DFT (PBEsol) predicts that a neutral gold-site vacancy (V$_{Au}$) (next to 6 Au, 4 Cu and 2 Ga) in Au$_{6}$Cu$_{3}$Ga$_{2}$ [P$\bar{1}$] (supercell size: 33 atoms) has a density of electronic states g(E) within roughly 0.4 eV on either side of the Fermi level of 0.298 states/eV per atom. DFT (r2SCAN) predicts that Mg$_{2}$RhCoSb$_{2}$ [C2/c] has a density of electronic states g(E) within roughly 0.4 eV on either side of the Fermi level of 0.454 states/eV per atom, a spin polarisation near the Fermi level of 2.61 % and a largest single-site spin moment (m$_{max}$) of 1.259 μ_B. MS-PBEl gives Pd$_{4}$BiSe [C2/m] a density of electronic states g(E) within roughly 0.4 eV on either side of the Fermi level of 0.497 states/eV per atom. hybrid DFT (HSE06) predicts that a neutral hafnium antisite on the niobium site (Hf$_{Nb}$) in Hf$_{3}$NbC$_{2}$Si$_{2}$ [P3m1] (supercell size: 32 atoms) has a density of electronic states g(E) within roughly 0.4 eV on either side of the Fermi level of 0.321 states/eV per atom. DFT (PBEsol) predicts that Cu$_{2}$CdSnSeTe$_{3}$ [Cm] has a density of electronic states g(E) within roughly 0.4 eV on either side of the Fermi level of 0.135 states/eV per atom. WC predicts that titanium-site rhodium (Rh$_{Ti}$) in AlB2-type TiB$_{2}$ [P6/mmm] (substituted fraction x = 1/8) has a density of electronic states g(E) within roughly 0.4 eV on either side of the Fermi level of 0.239 states/eV per atom. DFT (r2SCAN) predicts that molybdenum-site manganese (Mn$_{Mo}$) in Ti$_{2}$MoPd [P4/mmm] (substituted fraction x = 1/8) has a density of electronic states g(E) within roughly 0.4 eV on either side of the Fermi level of 0.675 states/eV per atom. hybrid DFT (HSE06) gives gallium-site cadmium (Cd$_{Ga}$) in Y$_{2}$Zn$_{4}$GaAl$_{3}$ [P$\bar{4}$m2] (substituted fraction x = 1/4) a density of electronic states g(E) within roughly 0.4 eV on either side of the Fermi level of 0.229 states/eV per atom.